compound & symmetry & system & method & result \\
\hline
rhombohedral Li$_{16}$Nb$_{2}$ON$_{8}$ & #148 & T = 600 K & r²SCAN & lattice thermal conductivity along the a axis 3.1 W/(m·K); b-direction phonon thermal conductivity k$_{ph}$ 3.1 W/(m·K); lattice thermal conductivity along [001] 3.0 W/(m·K) \\
monoclinic ZrMo$_{2}$O$_{8}$ & #12 & T = 300 K & r2SCAN+rVV10 & lattice thermal conductivity along the a axis 2.1 W/(m·K); b-direction phonon thermal conductivity k$_{ph}$ 2.8 W/(m·K); lattice thermal conductivity along [001] 1.5 W/(m·K) \\
tetragonal Mg$_{5}$SeS$_{4}$ & #139 & T = 300 K & r²SCAN & κ$_{ph}$ 7.5 W/(m·K); monoisotopic lattice thermal conductivity 7.7 W/(m·K); lattice thermal conductivity κ$_{L}$ for 100 nm grains 4.5 W/(m·K); lattice thermal diffusivity α$_{L}$ 3.6 mm²/s; volumetric heat capacity at constant volume 2.07 MJ/(m³ K); anharmonic phonon linewidth as a percentage of phonon frequency (weighted by heat capacity) 2.1 \\
orthorhombic BaSrMgBi$_{2}$ & #36 & T = 600 K & r2SCAN+rVV10 & lattice thermal conductivity along the a axis 1.0 W/(m·K); b-direction phonon thermal conductivity k$_{ph}$ 0.66 W/(m·K); lattice thermal conductivity along [001] 0.56 W/(m·K) \\